{"compound": "Pt2Fe", "space_group": "I4_1/amd", "method": "r²SCAN", "electronic DOS in a window of about ±0.4 eV centered on the Fermi energy [states/eV per atom]": 0.642, "spin polarization around the Fermi energy [%]": -37.47, "largest atomic spin magnetic moment [Bohr magnetons]": 3.416}
{"compound": "CuNiTa", "space_group": "P-6m2", "method": "PET-OMat-S (machine-learned potential)", "isotropic shear modulus μ (Hill approximation) [GPa]": 75.10, "aggregate Young's modulus Y (VRH) [GPa]": 198.9, "C11 [GPa]": 326.7, "C12 [GPa]": 156.1, "C13 [GPa]": 85.82, "C33 [GPa]": 391.9}
{"compound": "AlGa2Ni4Y(11-20) slab", "space_group": "R-3m", "system": "slab thickness = 4.0 Å", "method": "HISS", "remark": "doubtful: it includes the strain energy of another functional's geometry", "specific surface energy [J m-2]": 1.71}
{"compound": "MnCaSb2(100) slab", "space_group": "P4/nmm", "system": "slab thickness = 10.7 Å", "method": "mBEEF", "remark": "not the ground state", "electronic DOS in a window of about ±0.2 eV centered on the Fermi energy [states/eV per atom]": 0.690, "spin polarization around the Fermi energy [%]": 1.82, "largest atomic spin magnetic moment [Bohr magnetons]": 3.661}
{"compound": "AlGaSe3", "space_group": "Cmc2_1", "method": "rVV10", "conduction-band effective mass [m₀]": 0.12}
{"compound": "Cu3Si", "space_group": "Pm-3m", "method": "GGA-PBEsol", "formation energy per atom [eV/atom]": -0.09, "experiment": "Cu3Si (phase not stated): formation enthalpy -13.6 kJ/mol"}
{"compound": "B4P2AsSb", "space_group": "R3m", "system": "neutral Sb vacancy, 72-atom cell", "method": "N12-SX", "computed max. energy gap near EF [eV]": 0.465, "computed energy gap between occupied and unoccupied states [eV]": 0.465, "M_tot per cell [Bohr magnetons]": 1, "largest atomic spin magnetic moment [Bohr magnetons]": 0.328}
{"compound": "InZnY2(110) slab", "space_group": "P4/mmm", "system": "slab thickness = 12.7 Å", "method": "vdW-DF-cx", "remark": "doubtful: it includes the strain energy of another functional's geometry", "specific surface energy [J m-2]": 1.26}
{"compound": "corundum-type Ti2O3", "space_group": "R-3c", "system": "Cd substituting for Ti, on 1 of 16 sublattice sites", "method": "GGA-PBEsol", "electronic DOS in a window of about ±0.4 eV centered on the Fermi energy [states/eV per atom]": 0.529}
{"compound": "Fe4Ti3ZrH4", "space_group": "Fmm2", "method": "HSE", "remark": "doubtful: the cells may be in different spin or electronic states, so their differences needn't come from the stated change", "volume [Å³ per atom]": 9.7}
{"compound": "Pt2MnZr", "system": "(100)-oriented film, thickness ≈ 8 Å, Fe substituted for the outermost Mn", "method": "GGA-PBEsol", "magnetization M [μB per atom]": 0.75}
{"compound": "VCo3", "space_group": "Pm-3m", "method": "HSE", "computed band gap [eV]": 0.00}
{"compound": "Al3Cu2La", "space_group": "P6/mmm", "system": "neutral La vacancy, 72-atom host supercell", "method": "r²SCAN", "average nearest-neighbor outward relaxation at the defect site [Å]": -0.058, "largest atomic shift in the host crystal [Å]": 0.182}
{"compound": "Ti3La4O12", "space_group": "R-3", "system": "S substituting for O (4-fold site), on 1 of 24 sublattice sites", "method": "r2SCAN+D3(BJ)-ATM", "remark": "doubtful: it includes the strain energy of another functional's geometry", "energy of substitution [eV]": 3.72}
{"compound": "GaNi2GeO6", "space_group": "R3", "system": "neutral Ga vacancy, 40 atoms per supercell, pure elements as reference", "method": "GGA-PBEsol", "E_f [eV]": 4.45}
{"compound": "BaSrSi", "space_group": "F-43m", "system": "(110) surface, 5.5 Å film", "method": "r²SCAN", "CBM depth below vacuum [eV]": 2.09}